DFT results

r2SCAN predicts that CaMgNiGe₂ (No. 119) has an elastic constant (C11) of 127 GPa, an elastic constant (C12) of 43.6 GPa, an elastic constant (C13) of 47.3 GPa, an elastic constant (C33) of 161 GPa, an elastic constant (C44) of 50.7 GPa and an elastic constant (C66) of 42.0 GPa.
r2SCAN predicts that Mg4Zr5 (I4/mmm) has an elastic constant (C11) of 142 GPa, an elastic constant (C12) of 10.6 GPa, an elastic constant (C13) of 48.2 GPa, an elastic constant (C33) of 92.9 GPa, an elastic constant (C44) of 51.0 GPa and an elastic constant (C66) of 13.4 GPa.
r2SCAN predicts that TaNi2Pt (I-4m2) has an elastic constant (C11) of 332 GPa, an elastic constant (C12) of 225 GPa, an elastic constant (C13) of 208 GPa, an elastic constant (C33) of 393 GPa, an elastic constant (C44) of 127 GPa and an elastic constant (C66) of 158 GPa.
r²SCAN+rVV10 predicts that Sr₅Au₂Bi₅ (No. 12) has an elastic constant (C44) of 18.7 GPa, an elastic constant (C55) of 19.3 GPa, an elastic constant (C66) of 22.0 GPa, an elastic constant (C15) of 13.8 GPa, an elastic constant (C25) of -6.3 GPa and an elastic constant (C35) of 8.1 GPa.
r²SCAN+U gives AlW3O8 (P-1) an elastic constant (C45) of -8.3 GPa, an elastic constant (C46) of -21.1 GPa and an elastic constant (C56) of 2.9 GPa.
r2SCAN predicts that SrRuO₃ (monostrontium ruthenate) (No. 65) has an elastic constant (C44) of 57.2 GPa, an elastic constant (C55) of 65.3 GPa and an elastic constant (C66) of 35.5 GPa.
r2SCAN gives Pd₄In₃ (No. 148) an elastic constant (C11) of 176 GPa, an elastic constant (C12) of 99.2 GPa, an elastic constant (C13) of 94.0 GPa, an elastic constant (C33) of 217 GPa, an elastic constant (C44) of 18.5 GPa and an elastic constant (C14) of -11.8 GPa.
r2SCAN predicts that Sr₄Mg₃Ir₂ (No. 12) has an elastic constant (C46) of -3.1 GPa.
r2SCAN gives Y2RhZn (P21/m) an elastic constant (C44) of 22.4 GPa, an elastic constant (C55) of 19.0 GPa, an elastic constant (C66) of 30.5 GPa, an elastic constant (C15) of 3.5 GPa, an elastic constant (C25) of -0.3 GPa and an elastic constant (C35) of 3.6 GPa.
r²SCAN+rVV10 gives C₆H₁₆Cl₄N₂Pb (No. 14) an elastic constant (C46) of -1.6 GPa.
r²SCAN+rVV10 gives PbBi₆PtI₁₂ (No. 148) an elastic constant (C11) of 24.6 GPa, an elastic constant (C12) of 7.8 GPa, an elastic constant (C13) of 9.5 GPa, an elastic constant (C33) of 24.6 GPa, an elastic constant (C44) of 9.2 GPa and an elastic constant (C14) of 4.7 GPa.
r2SCAN gives CaSc₂Ni₉ (No. 166) an elastic constant (C11) of 242 GPa, an elastic constant (C12) of 111 GPa, an elastic constant (C13) of 94.5 GPa, an elastic constant (C33) of 277 GPa, an elastic constant (C44) of 63.1 GPa and an elastic constant (C14) of 14.4 GPa.